First-principles data

We ran HSEsol+SOC on the (001) orthorhombic CaGeMg surface (No. 62) (4.1 Å film) and found that its valence band maximum below the vacuum level is 2.79 eV.
We ran optB86b-vdW on a sheet of Hf2PtS3Se3 and found that its valence band maximum below the vacuum level is 5.79 eV.
We ran hybrid DFT (HSE06) on the (11-20) surface of InNiO3 (R3c) (5.2 Å film) and found that its valence band maximum below the vacuum level is 7.45 eV.
When the (110) monoclinic CsInP₂Zn surface (No. 12) (11.9 Å film) is calculated with DFT (PBEsol), the valence band maximum below the vacuum level is 3.19 eV.
When a sheet of ScOBr (Pmmn) (1 layer) is calculated with rVV10, the valence band maximum below the vacuum level is 7.29 eV.
When the (11-20) surface of MgHfAs2 (R3m) (7.6 Å film) is calculated with r2SCAN+SOC, the valence band maximum below the vacuum level is 4.45 eV.
When the (100) tetragonal Al₄As₃GaSb₂ surface (No. 119) (6.2 Å film) is calculated with HISS, the valence band maximum below the vacuum level is 5.58 eV.
We ran hybrid DFT (HSE06) on the (10-11) surface of Li2SrAg2P2 (R-3m) (11.0 Å film) and found that its valence band maximum below the vacuum level is 3.72 eV.
When the (10-10) surface of Ba2SrS3 (P-3m1) (15.2 Å film) is calculated with DFT (r2SCAN), the valence band maximum below the vacuum level is 3.79 eV.
When a two-dimensional (2D) nanosheet of monoclinic ordered HfS₁.₆Se₀.₄ (No. 12) (2 layers) is calculated with rVV10, the valence band maximum below the vacuum level is 6.20 eV.
When the (100) tetragonal O₃SZn₄ surface (No. 121) (9.6 Å film) is calculated with hybrid DFT (HSE06), the valence band maximum below the vacuum level is 5.08 eV.
We ran r2SCAN+SOC on the (001) tetragonal Se₄Ti₅ surface (No. 87) (3.4 Å film) and found that its valence band maximum below the vacuum level is 3.76 eV.
We ran DFT (PBEsol) on the (100) surface of Pb2FeTaO6 (I4/m) (11.2 Å film) (remark: not the ground state) and found that its valence band maximum below the vacuum level is 4.99 eV.
When a two-dimensional (2D) nanosheet of rhombohedral Cl₆Na₂Pd (No. 148) (4 layers) is calculated with rSCAN, the valence band maximum below the vacuum level is 8.16 eV.
We ran rVV10 on a sheet of beta-As2Te3 (R-3m) (1 layer) and found that its valence band maximum below the vacuum level is 5.10 eV.
We ran hybrid DFT (HSE06) on the (100) monoclinic AsBa₂GaSn surface (No. 11) (7.5 Å film) and found that its valence band maximum below the vacuum level is 3.09 eV.
We ran v2-sregTM on a sheet of BSe (Fmm2) (2 layers) (remark: doubtful: the result may owe much to the strain of another method's geometry) and found that its valence band maximum below the vacuum level is 5.50 eV.
We ran hybrid DFT (HSE06) on the (110) triclinic CuGd₃O₆ surface (No. 2) (8.8 Å film) and found that its valence band maximum below the vacuum level is 6.48 eV.
When the (001) monoclinic ordered Sn₀.₅Ge₀.₅O₂ surface (No. 12) (14.8 Å film) is calculated with DFT (PBEsol), the valence band maximum below the vacuum level is 8.27 eV.
We ran hybrid DFT (HSE06) on the (110) surface of Li2CaI4 (C2/m) (13.0 Å film) and found that its valence band maximum below the vacuum level is 7.17 eV.
We ran hybrid DFT (HSE06) on the (010) triclinic BaSn₂Te₃ surface (No. 2) (14.0 Å film) and found that its valence band maximum below the vacuum level is 5.58 eV.
We ran DFT (r2SCAN) on the (010) surface of Ga4Se3Te3 (Cm) (4.0 Å film) and found that its valence band maximum below the vacuum level is 5.68 eV.
We ran rVV10 on a two-dimensional (2D) nanosheet of monoclinic InSSb (No. 12) (4 layers) and found that its valence band maximum below the vacuum level is 5.27 eV.
When the (11-20) surface of InGaAl3Sb5 (R3m) (8.8 Å film) is calculated with SCAN+rVV10, the valence band maximum below the vacuum level is 4.93 eV.
When a two-dimensional (2D) nanosheet of monoclinic BiISe (No. 11) (2 layers) is calculated with LAK, the valence band maximum below the vacuum level is 6.27 eV. Experimentally, BiISe (Pnma) has an ionisation energy of 6.3 eV (approximate, BiOI contamination on sample surface).
We ran PBEsol+D3 on the (110) tetragonal BeH₂ surface (No. 122) (8.3 Å film) and found that its valence band maximum below the vacuum level is 7.35 eV.
When the (112̄0) rhombohedral ordered BaSe₀.₅Te₀.₅ surface (No. 166) (9.5 Å film) is calculated with PBEsol+D3, the valence band maximum below the vacuum level is 3.76 eV.
When a two-dimensional (2D) nanosheet of rhombohedral MgTe (No. 166) (1 layer) is calculated with HSE06+D3, the valence band maximum below the vacuum level is 6.52 eV.
When the (010) orthorhombic AlNbO₄ surface (No. 18) (7.4 Å film) is calculated with hybrid DFT (HSE06), the valence band maximum below the vacuum level is 7.50 eV.
When a sheet of SrO4Cl2 (Ccce) (1 layer) is calculated with PBEsol+D3, the valence band maximum below the vacuum level is 4.76 eV.
We ran HISS+SOC on the (110) cubic BaBiHgNa surface (No. 216) (14.1 Å film) and found that its valence band maximum below the vacuum level is 3.30 eV.
We ran r2SCAN+D3(BJ) on a sheet of Pt3TiTeSe7 (Cm) (2 layers) (remark: doubtful) and found that its valence band maximum below the vacuum level is 5.55 eV.